Calculated properties

With vdW-DF2, we obtain for atomic Br adsorbed on bare Rh(111) (coverage 1.01 per nm²) (remark: the same calculation in r2SCAN+rVV10 missed its lab check) an E_slab+ads − E_slab − E_ads,free of -2.82 eV and an adsorption energy relative to ½ Br2 of -1.77 eV.
With transition-state theory on optB88-vdW//r²SCAN+rVV10, we obtain for the reaction HfCl4 → HfCl3* + Cl* at a full inhibitor layer of aniline (bound by aniline → C6H6N* + H*; 1.4 per nm²) on dried a-SiO2 with strained, exposed Si sites and 1.4 free OH/nm² (in-plane cell area 1.45 nm², pressure of the gas 10 Pa) (remark: not checked against measurements; an unconfirmed saddle; one patch of a glass that a learned potential made; the product can fall back, so it assumes a further step that takes 1 s; the slab has a lower form; with estimated vibrations) a log10 of the site-normalized net reaction rate in s⁻¹ at 150 °C, with competing channels neglected of -6.2, a log10 of the site-normalized net reaction rate in s⁻¹ at 250 °C, with competing channels neglected of -7.1 and a log10 of the site-normalized net reaction rate in s⁻¹ at 350 °C, with competing channels neglected of -8.0.
With r²SCAN+rVV10, we obtain for tetragonal (P42/nmc) ZrO2:Ca with Ca at a cation-site fraction of 3.12% and compensating V_O at an O-site fraction of 1.56% (εxx = εyy = 0% referred to the polar phase's (111) plane, this phase's own lowest-energy orientation, one SQS realization, Zr31CaO63) (remark: not checked against measurements) a shortest edge length of the pseudo-cubic unit cell of 5.095 Å, an intermediate pseudocubic lattice parameter of 5.096 Å and a longest edge of the pseudocubic cell of 5.202 Å.
Calculations on the etch step (*Si)GeI3 + I2(g) → *SiI + GeI4(g) (I2 breaking the last Ge-Si back bond) on Si(111) with one H on each top Si atom (1.15 nm² surface cell) with ωB97M-V//r²SCAN+rVV10 (remark: not checked against measurements) yield a ΔE_rxn (separated reactants → separated products) of -1.08 eV.